First-principles data

An In atom (with a share of the trapped electrons; neighbours O at 2.08, 2.30, 2.40 and 2.42 Å; nearest metal Zn at 2.78 Å; 4.0 Å from the defect) at interstitial H (charge -1; as a hydroxyl; nearest metals Ga at 2.4 Å, Zn at 2.5 Å, Ga at 2.6 Å, Zn at 2.6 Å and Zn at 3.0 Å) in amorphous InGaZnO4 of low density (5.24 g/cm³) was studied in LAK on r2SCAN geometries (remark: such values missed their lab check, which had only other elements; a learned potential made the glass; metals trap two of the electrons, and in HSE06 such forms are almost never as stable as charge +1; includes a lasting rearrangement of the glass), where its ¹¹⁵In quadrupolar coupling constant C_Q equals -461 MHz and its quadrupole asymmetry parameter η equals 0.47.